DFT results

* low-density amorphous structure of InGaZnO₄ at 5.53 grams per cubic centimetre, In atom (bonded to 5 O; to 4 O without the defect; 2.72 Å from the defect) at an O vacancy with one H 2.5 Å away (charge -1; as H on metal; the missing O was bonded to 4 In; the metals nearest to the vacant site are In at 1.9 Å, In at 2.0 Å, In at 2.5 Å, In at 2.7 Å and Ga at 3.6 Å): r²SCAN (remark: such values missed their lab check, which had only other elements; a learned potential made the glass; metals trap two of the electrons, and in HSE06 such forms are almost never as stable as charge +1; includes a lasting rearrangement of the glass; the sign means little, as η is near 1) C_Q(¹¹⁵In) 171 MHz, ηQ 0.90
* Ti-for-Al substitution at the coincidence-site-lattice interface of θ-CuAl₂(001) (Al-terminated) and α-quartz SiO₂(0001) (O-terminated), 1 solute per 1.08 nm², 3:5 surface unit cell match, twist angle 15°, SiO₂ strain 3.5% and -0.4%: r²SCAN (remark: not checked against measurements; an idealized interface, with no sites tried inside the SiO2; the partner has distorted; the conductor would break within itself first; the fracture surfaces are metastable; the bare oxygen-rich face may have a lower form) energy to move a solute from a substitutional site in bulk CuAl₂ to the CuAl₂ fracture surface (negative if bound) -0.07 eV
* an S vacancy with added 2 H near the interface of amorphous HfO2 on monolayer MoS2, 1.5 Å into the monolayer MoS2 from interface 1: HSE06+D3(BJ) (remark: one site in one model; the passivant doesn't stay bonded at the defect; its depth differs with its charge; a broken-symmetry spin state; this method missed its lab check) (+2/+1) charge transition level above the VBM of monolayer MoS₂ 1.25 eV
* hydroxylated anatase TiO₂(001) surface (4.7 terminal OH/nm²), surface Ti atom (bonded to 5 O, and to C of the adsorbate; 1.5 Å below the adsorbate-free surface's top heavy atom) beside intact adsorbed 1,3-dimethylimidazol-2-ylidene, adsorbate coverage of 0.78 per nm²: r2SCAN+rVV10 (remark: the real surface's full reconstruction is left out; at best metastable, as a reacted form is lower) minimum Ti–O bond length 1.83 Å, d_max(Ti–O) 2.12 Å, interatomic distance of the Ti-C bond (substrate to adsorbate) 2.29 Å
* Ge(110), with one H on each top Ge atom, etch step (*Ge)(*GeH)Ge(OH)2 + H2O(g) + NH3(g) → (*Ge)Ge(OH)3 + *GeH2 + NH3(g) (H2O breaking the Ge-Ge chain bond, with NH3 as the proton's relay; once the site has reacted with 1 H2O), 1.36 nm² cell: RPBE//r2SCAN+rVV10 (remark: not checked against measurements) pre-reaction coadsorption energy of the two molecules (negative values indicate binding) -0.37 eV, ΔE_rxn with reactants and products at infinite separation 1.11 eV, reaction energy ΔEr (free reactants to adsorbed products, desorption excluded) 1.16 eV, desorption energy E_des of the volatile product -0.05 eV
* reaction Ir(cod)(Cp)* → Ir(cyclo[CCHCHCHCH])(cod)* + H* on Ir(211) precovered with 5.5 H per nm², 1.82 nm² cell, cod: 1,5-cyclooctadiene: RPBE//rev-vdW-DF2 (remark: an adsorbate's ring lies on the surface, and has nearly left its metal; the barrier may be far too high, as the path may not begin at the reactant's lowest pose; the reactant is unbound in this method, so this means little) barrier height from the adsorbed reactant to the transition state 0.58 eV
* rutile TiO₂ supercell of 12 formula units containing 1 titanium vacancy and 4 V substituting for Ti, space group P1, lowest-energy configuration sampled, fully relaxed at zero pressure, a ≤ b in the parent rutile frame: r2SCAN+rVV10 (remark: not checked against measurements; another form of the cell is lower in this method) unit-cell dimension a 4.581 Å, b 4.581 Å, length of lattice vector c 2.920 Å, V per formula unit 30.64 Å3, maximum lattice angle deviation from 90° 0.1 deg
* uncoated wurtzite-phase ZnO (101̄0), ordered monolayer of the thiol C11H25NS (R-SH → RS* + H*, R = 11-aminoundecyl, H* on a surface anion), 4.47 × 10¹⁴ molecules/cm², 3 per cell: rev-vdW-DF2 (remark: this kind of calculation missed its lab check; such tilts were far too large) avg. tail tilt vs. surface normal 39.7 deg
* β-gallia, Ca-Cl pair (Ca_{Ga}–Cl_{O}), charge +1, spin 1/2, on the O site with 3 Ga at a mean 1.91 Å and the Ga site with 6 O at a mean 2.00 Å, about C1 symmetry, nucleus: Ga with 6 O at 1.92 to 2.07 Å, 2.07 Å from the atom with the most spin: PBEsol on HSE06 geometries (remark: the isotropic part lacks core polarization) isotropic hf interaction constant a of ⁶⁹Ga -41.1 MHz, axial hyperfine coupling constant b of ⁶⁹Ga (with A∥ = a + 2b) -0.34 MHz
* (100) face of Si₀.₅Ge₀.₅ with a dimer reconstruction of 2×1 periodicity and one chemisorbed chlorine per dimer atom, one impact of a neutral 35 eV Ar atom, normal incidence at 0 K, aimed 0.1 Å off the highest Si, the path missing an Cl 1.9 Å above the top by 0.64 Å and a top-level Si by 0.10 Å, z measured downward from the host's highest atom, negative above it: r2SCAN molecular dynamics (remark: one trajectory, not a mean) projectile dNN (t = 35 fs) 2.70 Å, projectile dNN (t = 45.8 fs) 2.23 Å, projectile dNN (t = 113.7 fs) 2.82 Å, projectile dNN (t = 233.3 fs) 3.29 Å, projectile dNN (t = 329.3 fs) 2.78 Å, projectile dNN (t = 395.3 fs) 3.96 Å
* amorphous mixed oxide of indium, gallium and zinc in the atomic proportions 3:2:1, O atom (of a hydroxyl; neighbours Zn at 2.01 Å (which has 5 O), Zn at 2.09 Å (6 O), Zn at 2.40 Å (6 O); H at 0.965 Å; 0.97 Å from the defect) at interstitial H (charge -1; as a hydroxyl; nearest metals Zn at 2.4 Å, Zn at 2.6 Å, Ga at 2.7 Å, In at 2.7 Å and In at 3.0 Å): LAK ΔSCF on r2SCAN geometries (remark: a learned potential made the glass; metals trap two of the electrons, and in HSE06 such forms are almost never as stable as charge +1; includes a lasting rearrangement of the glass; without the cell's charged background, about 0.2 eV higher per unit of positive charge) O 1s BE shift vs. mean O BE of the defect-free film 0.74 eV
* BN [F-43m], Mn on B's site, charge +1, spin 1/2, about D2d symmetry, nucleus: B with 4 N at 1.54 to 1.57 Å, 2.61 Å from the atom with the most spin, mean of 4 alike: DD-PBE0 on HSE06 geometries a_iso(¹¹B) 13.4 MHz, axial part b of the boron-11 hyperfine tensor (where A∥ = a + 2b) 2.06 MHz, ¹¹B nuclear quadrupole coupling eQV_zz/h 0.53 MHz, N↑ − N↓ in the atom's Voronoi cell 0.011 electrons